DFT results

Ca5VO6 (space group C2/m) | r2SCAN+U and HSE06 | max. polar LO freq. 583 cm-1
sodalite-type Li4Ga3Si3O12Cl | r2SCAN (remark: signs depend on the cell's orientation) | Pockels tensor component r41 (electronic part) -0.41 pm/V
Ti7P4 (space group C2/m) | r2SCAN | ΔEf -1.2 eV per atom
NiGa2O4 (space group Imma), at a temperature of 600 K | r2SCAN+U | upper cut-off frequency enclosing 50% of the integrated spectral thermal conductivity κ(ω) for 100 nm grains 105 cm-1 | upper cut-off frequency enclosing 90% of the integrated spectral thermal conductivity κ(ω) for 100 nm grains 265 cm-1
Ga3AlP4 (space group P-43m) | r2SCAN | mean linear CTE at 300 K 4.9 10⁻⁶/K | average linear CTE (300–1000 K) 5.7 10⁻⁶/K | mean linear CTE at 300 K (full QHA) 4.9 10⁻⁶/K | average Gruneisen parameter at 300 K 0.73 | thermal pressure coefficient γV at 300 K 1.3 MPa/K | zero-point volume expansion 0.47 % of volume
KPr(SeO4)2 (space group P21/c) | r2SCAN (remark: without LO-TO splitting) | highest-frequency Γ mode without LO–TO splitting 974 cm-1
RuIn3 (space group P42/mnm) | r2SCAN+SOC (remark: The undoped crystal's own electrons and holes change the coefficient by 10 μV/K or more up to 10¹⁹ per cm³ at 600 K and up to 10²⁰ at 900 K, and the second set's often at heavier doping and lower temperature too. Those values hang on the gap, and on giving electrons and holes the same relaxation time. HSE06 gives these bands a gap of 0.56 eV) | intrinsic carrier concentration ni at T = 300 K 2.5e+16 per cm³ | intrinsic carrier concentration ni at T = 600 K 4.7e+18 per cm³ | intrinsic carrier concentration ni at T = 900 K 3.9e+19 per cm³
La2BiO5 (space group C2) | r2SCAN | frequency of the most intense IR-active phonon 344 cm-1 | IR intensity of the most intense mode 1149 km/mol | combined IR intensity of all vibrational modes 7224 km/mol | max. polar LO freq. 591 cm-1
Sr2Sb2O2S3 (space group C2/m), conduction-band electrons | r2SCAN+SOC | absolute Seebeck coefficient S(T = 300 K) at doping level N = 1e+18 cm⁻³ -477 μV/K | absolute Seebeck coefficient S(T = 300 K) at doping level N = 1e+19 cm⁻³ -286 μV/K | absolute Seebeck coefficient S(T = 300 K) at doping level N = 1e+20 cm⁻³ -138 μV/K | absolute Seebeck coefficient S(T = 300 K) at doping level N = 1e+21 cm⁻³ -33 μV/K
Sr2Al2GeO7 (space group P21) | r2SCAN | Fröhlich coupling constant α for electrons 2.39 | binding energy of the electron polaron 139 meV | polaron-renormalized electron effective mass 0.72 m_0 | Frohlich coupling strength for holes 9.18 | average LO phonon energy 57 meV
Lu4Hf3O12 (space group P-1), at a temperature of 300 K | r2SCAN | median mean free path of heat carriers 64 nm | median group speed of heat-conducting phonon modes 2.7 km/s | median phonon lifetime (heat-carrying modes) 19 ps
HoMoB4 (space group Pbam) | r2SCAN | Ho RMS displacement per axis at 0 K 0.028 Å | Mo RMS displacement per axis at 0 K 0.028 Å | B RMS displacement per axis at 0 K 0.053 Å